Relaxed structures from a DFT study of Cl on O's site next to Zr on Al's site in Al2O3 (R-3c)

They can include metastable forms, forms that only their symmetry keeps from distorting, and reference structures, such as a clean host or a free molecule. Many lattices were held, and may come from another functional. Learned potentials proposed many of the starting structures, and made any amorphous part.

A supercell with the defect (75 Al, 1 Cl, 113 O and 1 Zr atoms, net moment 2 μB), relaxed in HSE06:
190
Lattice="4.7596 10.9917 -4.3321 7.1393 -9.6178 -4.3321 -11.8989 -1.374 -4.3321" pbc="T T T"
Al -0.02 0.009 -11.065
Al 0.001 -2.738 -10.591
Al 2.373 1.383 -10.584
Al -2.381 1.381 -10.511
O 1.652 -2.852 -9.758
O -3.105 -2.842 -9.754
O 4.025 -1.266 -9.767
O 1.45 0.005 -9.753
O 6.197 -0.004 -9.754
O 4.022 1.254 -9.751
O -3.094 -5.349 -9.732
O -0.914 -4.101 -9.738
O -0.732 -1.253 -9.746
O -3.321 0.009 -9.719
O -0.729 1.266 -9.727
O -3.116 2.862 -9.715
O 1.649 2.867 -9.734
O -0.923 4.125 -9.732
O -3.11 5.378 -9.739
O -3.219 -8.168 -9.627
Al 0.003 -5.487 -8.909
Al -4.751 -5.443 -8.892
Al -2.385 -1.37 -8.905
Al 2.38 -1.367 -8.926
Al 7.132 -1.357 -8.909
Al -4.765 2.737 -8.892
Al 4.739 2.734 -8.904
Al 0.002 2.755 -8.889
Al -2.376 6.864 -8.902
Al -2.371 -4.111 -8.428
Al 2.361 -4.108 -8.426
Al -4.764 0.002 -8.406
Al 0.001 -0.002 -8.424
Al 4.757 -0.006 -8.436
Al 9.506 -0.022 -8.418
Al -2.385 4.122 -8.408
Al 2.378 4.126 -8.414
Al -4.764 8.235 -8.436
Al -4.728 -8.11 -8.314
O 0.724 -6.758 -7.577
O -1.455 -5.492 -7.579
O 3.23 -5.449 -7.558
O -4.023 -4.212 -7.579
O 0.712 -4.233 -7.595
O 5.496 -4.236 -7.574
O -6.389 -2.645 -7.589
O -1.655 -2.628 -7.589
O 3.118 -2.634 -7.598
O 7.876 -2.584 -7.594
O -3.835 -1.368 -7.576
O 0.924 -1.389 -7.612
O 5.678 -1.373 -7.589
O 10.447 -1.369 -7.585
O -6.407 -0.115 -7.574
O -1.648 -0.102 -7.569
O 3.116 -0.121 -7.617
O 7.851 -0.092 -7.578
O -4.036 1.483 -7.581
O 0.722 1.487 -7.582
O 5.47 1.48 -7.578
O -6.208 2.741 -7.577
O 3.291 2.739 -7.581
O -1.455 2.752 -7.569
O -4.037 4.015 -7.579
O 0.727 4.01 -7.576
O 5.45 4.006 -7.571
O -6.391 5.628 -7.588
O -1.649 5.608 -7.575
O 3.111 5.606 -7.589
O -3.834 6.872 -7.586
O 0.915 6.881 -7.599
O -1.656 8.132 -7.586
O -6.426 8.151 -7.596
O -4.047 9.727 -7.595
O -3.844 -9.588 -7.549
O -6.444 -8.359 -7.531
O -1.633 -8.358 -7.546
O -4.008 -6.696 -7.52
O -6.211 -5.475 -7.545
O 10.16 1.465 -7.509
O 7.947 2.784 -7.507
Al 0.001 -2.751 -6.767
Al 2.377 1.349 -6.767
Al -7.146 -6.857 -6.72
Al -2.355 -6.86 -6.715
Al 2.371 -6.865 -6.744
Al 4.77 -2.754 -6.746
Al -4.752 -2.744 -6.739
Al 9.531 -2.742 -6.748
Al -7.144 1.372 -6.734
Al -2.392 1.389 -6.736
Al 7.097 1.361 -6.703
Al -4.755 5.5 -6.739
Al 0.012 5.507 -6.744
Al 4.744 5.49 -6.728
Al -2.4 9.609 -6.749
Al 2.341 -9.626 -6.27
Al -0.004 -5.498 -6.267
Al -7.126 -1.371 -6.264
Al -2.383 -1.376 -6.266
Al 2.401 -1.411 -6.297
Al 7.15 -1.369 -6.27
Al 4.746 2.744 -6.255
Al -9.486 2.798 -6.253
Al -4.773 2.75 -6.258
Al 7.136 6.847 -6.256
Al -2.38 6.869 -6.262
Al 2.39 6.878 -6.277
Al -4.758 -5.481 -6.234
Al 4.744 -5.498 -6.233
Al 0.009 2.763 -6.249
O 1.465 -2.786 -5.457
O -0.717 -1.514 -5.452
O 1.681 0.069 -5.521
O 1.471 5.527 -5.481
O 3.838 9.537 -5.46
O 3.963 -9.756 -5.385
O 1.628 -8.135 -5.409
O -0.925 -6.868 -5.408
O 3.78 -6.868 -5.375
O -3.107 -5.602 -5.399
O 1.626 -5.604 -5.403
O -5.484 -4.003 -5.407
O -0.74 -4.022 -5.428
O 4.035 -4.01 -5.411
O -8.037 -2.763 -5.428
O -3.302 -2.742 -5.421
O 6.224 -2.732 -5.419
O -10.216 -1.53 -5.448
O -5.486 -1.486 -5.418
O 4.04 -1.502 -5.428
O -7.869 0.106 -5.415
O -3.11 0.109 -5.413
O 6.413 0.105 -5.413
O -5.686 1.37 -5.412
O -0.91 1.388 -5.386
O 3.849 1.354 -5.423
O -7.848 2.642 -5.409
O -3.132 2.629 -5.448
O 1.661 2.63 -5.409
O 6.386 2.627 -5.395
O -5.495 4.242 -5.424
O -0.726 4.237 -5.395
O 4.036 4.231 -5.415
O -3.308 5.501 -5.419
O 6.219 5.482 -5.409
O 4.042 6.749 -5.428
O -0.731 6.77 -5.419
O 6.429 8.334 -5.412
O 1.644 8.356 -5.424
Cl 6.353 -8.359 -5.327
O 6.372 -5.544 -5.303
Al 0.042 -0.045 -4.696
Al -2.394 -4.122 -4.577
Al 2.39 -4.121 -4.58
Al -9.516 0 -4.567
Al -4.773 -0.003 -4.576
Al 4.777 -0.027 -4.577
Al -2.421 4.121 -4.572
Al 2.401 4.17 -4.591
Al 4.766 8.219 -4.571
Al 4.45 -8.276 -4.414
Al 2.293 -6.819 -4.082
Al -0.002 -2.834 -4.131
Al 4.777 -2.758 -4.098
Al -4.768 -2.747 -4.097
Al -2.407 1.335 -4.093
Al 2.447 1.345 -4.137
Al -7.146 1.378 -4.087
Al 0.002 5.55 -4.112
Al 4.797 5.503 -4.084
O 0.888 0.915 -3.376
O 0.93 -4.165 -3.258
O -1.656 -2.881 -3.271
O 3.139 -2.896 -3.257
O 0.813 -1.462 -3.302
O -4.044 -1.268 -3.252
O -1.437 -0.091 -3.299
O -6.234 -0.011 -3.253
O 3.355 -0.036 -3.272
O -1.916 2.883 -3.287
O 1.121 4.413 -3.319
O 3.102 -5.389 -3.237
O -4.057 1.239 -3.242
O 3.107 2.854 -3.244
O 3.218 5.437 -3.223
Zr 0.079 2.712 -2.629
Al -2.401 -1.401 -2.419
Al 2.471 -1.425 -2.426
Al 0.135 -0.309 -2.131

A supercell with the defect (75 Al, 1 Cl, 113 O and 1 Zr atoms), relaxed in HSE06:
190
Lattice="4.7596 10.9917 -4.3321 7.1393 -9.6178 -4.3321 -11.8989 -1.374 -4.3321" pbc="T T T"
Al -0.045 -0.096 -11.03
Al -0.001 -2.799 -10.582
Al 2.45 1.307 -10.628
Al -2.489 1.344 -10.531
O -3.094 -5.377 -9.763
O 6.218 -0.011 -9.754
O 4.065 1.237 -9.757
O -0.924 -4.142 -9.744
O -3.116 -2.865 -9.75
O 1.653 -2.867 -9.746
O -0.729 -1.361 -9.724
O 4.03 -1.271 -9.747
O -3.364 -0.031 -9.723
O 1.439 -0.01 -9.727
O -0.891 1.002 -9.705
O -3.133 2.871 -9.692
O 1.942 2.851 -9.741
O -1.081 4.383 -9.721
O -3.207 5.426 -9.724
Zr -0.001 2.752 -9.089
Al -4.764 -5.565 -8.967
Al 0.008 -5.499 -8.899
Al -2.397 -1.397 -8.895
Al 2.383 -1.386 -8.902
Al 7.133 -1.37 -8.903
Al -4.791 2.743 -8.878
Al 4.755 2.732 -8.904
Al -2.385 6.882 -8.902
Al -2.391 -4.133 -8.429
Al 2.391 -4.133 -8.418
Al -0.017 -0.085 -8.374
Al -4.773 -0.004 -8.405
Al 4.755 -0.015 -8.431
Al 9.499 -0.026 -8.421
Al -2.452 4.174 -8.369
Al 2.456 4.152 -8.393
Al -4.761 8.258 -8.429
O -3.777 -9.728 -7.559
O -1.639 -8.357 -7.622
O 0.74 -6.762 -7.581
O -3.961 -6.676 -7.599
O -6.222 -5.504 -7.61
O -1.435 -5.486 -7.581
O 3.309 -5.505 -7.571
O -4.037 -4.206 -7.583
O 0.738 -4.238 -7.578
O 5.474 -4.213 -7.635
O -1.662 -2.651 -7.574
O -6.413 -2.636 -7.586
O 3.11 -2.645 -7.585
O 7.865 -2.627 -7.586
O -3.845 -1.373 -7.576
O 0.928 -1.415 -7.571
O 5.678 -1.378 -7.588
O 10.434 -1.384 -7.585
O -6.409 -0.119 -7.578
O 3.11 -0.129 -7.588
O 7.848 -0.118 -7.575
O -4.047 1.483 -7.565
O 5.466 1.473 -7.58
O 3.318 2.742 -7.562
O -6.22 2.75 -7.576
O -4.071 4.022 -7.555
O 5.463 4.015 -7.566
O -6.413 5.604 -7.576
O -1.668 5.636 -7.557
O 3.128 5.638 -7.578
O -3.846 6.885 -7.575
O 0.926 6.888 -7.59
O -6.423 8.114 -7.585
O -1.644 8.134 -7.588
O -3.996 9.713 -7.589
O -6.606 -8.35 -7.524
O -1.671 -0.14 -7.549
O 0.732 1.385 -7.522
O 10.163 1.46 -7.549
O 7.933 2.747 -7.521
O -1.548 2.79 -7.519
O 0.811 4.072 -7.53
Al -4.797 -8.245 -7.37
Al 4.764 -2.759 -6.753
Al -2.293 -6.858 -6.73
Al 2.382 -6.875 -6.737
Al -7.226 -6.79 -6.699
Al -0.008 -2.764 -6.742
Al 9.51 -2.751 -6.739
Al -4.766 -2.726 -6.746
Al 2.389 1.348 -6.728
Al 7.069 1.328 -6.708
Al -7.134 1.369 -6.75
Al -2.404 1.374 -6.714
Al -4.765 5.512 -6.724
Al 0.013 5.522 -6.735
Al 4.753 5.504 -6.722
Al -2.357 9.602 -6.749
Al 2.357 -9.623 -6.268
Al 0.03 -5.475 -6.26
Al 4.766 -5.499 -6.267
Al -4.755 -5.407 -6.295
Al -7.128 -1.364 -6.257
Al 2.387 -1.396 -6.258
Al 7.133 -1.391 -6.257
Al -9.458 2.77 -6.278
Al 0.003 2.757 -6.278
Al -2.384 6.869 -6.254
Al 2.387 6.885 -6.259
Al 7.083 6.887 -6.252
Al -2.381 -1.377 -6.25
Al 4.743 2.75 -6.248
Al -4.766 2.756 -6.236
O 6.403 -5.528 -5.551
O -10.338 1.387 -5.567
O 3.982 -9.744 -5.394
O 1.642 -8.133 -5.407
O 3.79 -6.868 -5.392
O -0.85 -6.822 -5.399
O -3.108 -5.619 -5.407
O 1.652 -5.59 -5.407
O -5.495 -3.966 -5.423
O -0.733 -4.005 -5.419
O 4.027 -4.013 -5.428
O 1.457 -2.766 -5.423
O 6.218 -2.752 -5.426
O -8.049 -2.748 -5.425
O -3.302 -2.742 -5.413
O -10.219 -1.506 -5.448
O -5.481 -1.469 -5.417
O -0.719 -1.488 -5.423
O 4.032 -1.497 -5.42
O -7.854 0.113 -5.429
O -3.103 0.111 -5.401
O 1.673 0.088 -5.416
O 6.386 0.092 -5.414
O -5.673 1.372 -5.411
O -0.93 1.382 -5.425
O 3.837 1.362 -5.419
O -7.832 2.643 -5.425
O -3.125 2.633 -5.388
O 1.653 2.629 -5.426
O 6.38 2.627 -5.391
O -5.489 4.239 -5.401
O -0.718 4.246 -5.429
O 4.025 4.247 -5.425
O -3.307 5.492 -5.418
O 1.47 5.533 -5.419
O 6.199 5.494 -5.405
O -0.723 6.774 -5.425
O 4.033 6.763 -5.411
O 1.648 8.363 -5.416
O 6.396 8.371 -5.419
O 3.838 9.584 -5.439
Cl 6.436 -8.172 -5.278
Al -2.388 -4.115 -4.573
Al 2.393 -4.106 -4.574
Al -4.749 0.008 -4.571
Al 0.013 0.02 -4.634
Al 4.748 -0.012 -4.572
Al -9.55 0.061 -4.645
Al -2.366 4.122 -4.577
Al 2.38 4.133 -4.599
Al 4.755 8.236 -4.562
Al 4.472 -8.268 -4.441
Al 2.301 -6.819 -4.085
Al -0.003 -2.767 -4.115
Al 4.781 -2.753 -4.117
Al -4.76 -2.737 -4.101
Al -7.129 1.369 -4.109
Al -2.36 1.378 -4.077
Al 2.388 1.383 -4.091
Al -0.003 5.522 -4.115
Al 4.758 5.496 -4.086
O -1.65 -2.853 -3.256
O 3.124 -2.868 -3.262
O 0.79 -1.315 -3.299
O -6.207 0.001 -3.252
O -1.435 -0.035 -3.263
O 3.315 0.002 -3.256
O 0.732 1.244 -3.281
O -1.624 2.859 -3.258
O 3.151 2.877 -3.305
O 0.967 4.18 -3.319
O 3.062 -5.368 -3.234
O 0.911 -4.117 -3.244
O -4.031 -1.259 -3.25
O -4.016 1.256 -3.232
O 3.127 5.399 -3.25
Al -2.391 -1.378 -2.411
Al 2.45 -1.393 -2.418
Al 0.101 2.895 -2.429
Al 0.1 -0.202 -2.07
